With r²SCAN, we obtain for Yb2Si2O7 [C2/m] (at 300 K) a lattice contribution to the thermal conductivity along a within one grain of size 100 nm of 6.1 W/m-K, a lattice thermal conductivity along the b axis within a single 100 nm grain of 3.4 W/m-K and a lattice thermal conductivity along the c axis within a single 100 nm grain of 4.6 W/m-K.
Calculations on LaY₇O₁₂ [I2₁2₁2₁] with r²SCAN yield a 44 component of the elastic stiffness tensor in Voigt notation of 67.1 GPa, a 55 component of the elastic stiffness tensor in Voigt notation of 69.8 GPa and a 66 component of the elastic stiffness tensor in Voigt notation of 70.3 GPa.
With r²SCAN, we obtain for CaNiGe [P4/nmm] a mean on-site interatomic force constant (IFC) for Ca of 77 N/m, a mean on-site interatomic force constant (IFC) for Ni of 83 N/m and a mean on-site interatomic force constant (IFC) for Ge of 119 N/m.
Calculations on electrons as charge carriers in PtGa [P2₁3] with r2SCAN + SOC (remark: The undoped crystal's own electrons and holes change the coefficient by 10 μV/K or more up to 10²¹ per cm³ at 300 K, up to 10²¹ at 600 K and up to 10²¹ at 900 K, and the second set's often at heavier doping and lower temperature too. Those values, of which some even have their sign reversed, hang on the overlap, and on giving electrons and holes the same relaxation time. HSE06 gives these bands no gap) yield a Seebeck coefficient at room temperature and a carrier concentration of 1e+18 cm⁻³ of 17 μV K⁻¹, a Seebeck coefficient at room temperature and a carrier concentration of 1e+19 cm⁻³ of 17 μV K⁻¹, a Seebeck coefficient at room temperature and a carrier concentration of 1e+20 cm⁻³ of 17 μV K⁻¹ and a Seebeck coefficient at room temperature and a carrier concentration of 1e+21 cm⁻³ of 13 μV K⁻¹.